Computed values

Calculations on the bond-breaking step Si2H6* → SiH3SiH2* + H* on chlorine-precovered ruthenium (0001), 5.9 Cl nm⁻² (1.02 nm² cell) with harmonic transition-state theory on rev-vdW-DF2 (remark: this method missed its lab check on clean surfaces' barriers; an adsorbate has partly split) yield a log10 of the reverse reaction rate per site in s⁻¹ at unit coverages and 300 °C of 7.8. With harmonic transition-state theory on optB88-vdW//rev-vdW-DF2, we obtain for the surface reaction Rh(CH2CHCH2)3(ads) + O(ads) → Rh(CH2CHCH2)2(ads) + CH2CH(CH2)O(ads) on Rh(100) (remark: the same calculation in rev-vdW-DF2 missed its lab check on barriers; the barrier may be far too high, as the path may not begin at the reactant's lowest pose; the path may not begin at the reactant's pose; DFT didn't follow the whole path) a log10 of the reverse reaction rate per site in s⁻¹ at unit coverages and 300 °C of 3.0.